Calculations on Sn substituting for Sb (site 7 of 8) in In3AlSb4 [Cm] (1 in 16) with HSE06 (remark: doubtful: the k-mesh, or the interpolation on it, may be too coarse) yield a calculated largest eigenvalue gap in the neighborhood of the Fermi level of 0.432 eV.
With HSE06, we obtain for triclinic Ag$_{2}$AlAsS$_{4}$ [#1] a calculated largest eigenvalue gap in the neighborhood of the Fermi level of 1.921 eV and a calculated HOMO-LUMO energy gap ΔE$_{HL}$ of 1.921 eV.
Calculations on Pd at the Mg position in cubic Mg$_{2}$C [#225] (3.85% Pd substitution) with TASK yield a calculated largest eigenvalue gap in the neighborhood of the Fermi level of 1.267 eV and a calculated HOMO-LUMO energy gap ΔE$_{HL}$ of 0.000 eV.
With HSE06, we obtain for Ga at the In position in orthorhombic AgInPtO$_{4}$ [#74] (1 out of 4) a calculated largest eigenvalue gap in the neighborhood of the Fermi level of 2.062 eV and a calculated HOMO-LUMO energy gap ΔE$_{HL}$ of 2.062 eV.